At the PBE level, PtAl4 (No. 87) shows a DOS near E_F (about ±0.2 eV) of 0.377 states/eV per atom. At the rev-vdW-DF2 level, PtCo3Ge2Si2 (Pm) (at 12 GPa) shows an average volume per atom of 13 Å³/atom. At the PBEsol level, wurtzite BP (P63mc) shows an elastic modulus C33 of 464.7 GPa and an elastic modulus C44 of 133.6 GPa. According to PBEsol, A15 Cr3Ir (+1.6% uniaxial strain along [110], other dimensions held) has a DOS near E_F (about ±0.2 eV) of 1.517 states/eV per atom, a ΔE vs. the undeformed cell of 4.115 meV per atom and a uniaxial stress σ (positive in tension) of 6.833 GPa. According to r2SCAN, Mg3ZnS3Se (No. 6) has a ΔE_f of -1.4 eV atom⁻¹. At the HSEsol level, thortveitite-type In2Si2O7 shows a calculated minimum vertical band gap of 4.373 eV. According to PBEsol, a 2D sheet of ZrNCl (-2.4% biaxial strain in its plane) has a lowest q = 0 optical phonon frequency ν_opt (minus sign if imaginary) of 62.18 1/cm. At the PBE+D3(BJ) level, GeSSe (P3m1) (-2.4% biaxial strain in the (0001) plane, other dimensions held) (remark: without LO-TO splitting) shows a highest optical phonon frequency at Γ of 368 1/cm.